First-principles data

When Cd on Ga's site next to Ge on Ga's site in wurtzite GaN (space group P63mc) (charge +1, spin 1/2, about C1 symmetry, nucleus: Ga with 4 N at 1.93 to 1.97 Å, 5.16 Å from the atom with the most spin) is calculated with r2SCAN on HSE06 geometries, the quadrupole coupling eQVzz/h of ⁶⁹Ga is 4.14 MHz and the net spin on the atom (in its Voronoi cell) is 0.002 electrons.
We ran PBEsol on HSE06 geometries on the Ge–Fe complex (Ge_Ga–Fe_Ga) in beta-Ga2O3 (space group C2/m, #12) (charge 0, spin 2, on the Ga site with 4 O at a mean 1.84 Å and the Ga site with 6 O at a mean 2.00 Å, about C1 symmetry, nucleus: Ga with 4 O at 1.81 to 1.86 Å, 3.36 Å from the atom with the most spin) and found that its quadrupole coupling eQVzz/h of ⁶⁹Ga is 17.6 MHz and its net spin on the atom (in its Voronoi cell) is 0.007 electrons.